Computed values

Task: estimate the r2SCAN+rVV10 result for Na₇TaAs₄ in Pmn2₁ (remark: without LO-TO splitting).
Answer: ω_max(Γ) 258 cm⁻¹

Task: estimate the r2SCAN+rVV10 result for Ra2SrBr6 in Immm (remark: without LO-TO splitting).
Answer: ω_max(Γ) 123 cm⁻¹

Task: estimate the r2SCAN+D4 result for ZnSb₂O₃Cl₂ in Pnma (remark: without LO-TO splitting).
Answer: ω_max(Γ) 802 cm⁻¹

Q: What does r2SCAN+rVV10 give for CsTlTe₃ in Imm2 (remark: without LO-TO splitting)?
A: The ω_max(Γ) is 137 cm⁻¹.

Task: estimate the r2SCAN meta-GGA result for BaCaSi in Pnma (remark: without LO-TO splitting).
Answer: ω_max(Γ) 229 cm⁻¹

Task: estimate the r2SCAN+rVV10 result for 2H-CdI2 in P-3m1 (remark: without LO-TO splitting).
Answer: ω_max(Γ) 135 cm⁻¹

Q: What does r2SCAN meta-GGA give for SrHgO₂ in R3̄m (remark: without LO-TO splitting)?
A: The ω_max(Γ) is 642 cm⁻¹.

Task: estimate the r2SCAN meta-GGA result for Pr₂Ta₂O₇Cl₂ in C2/m (remark: without LO-TO splitting).
Answer: ω_max(Γ) 852 cm⁻¹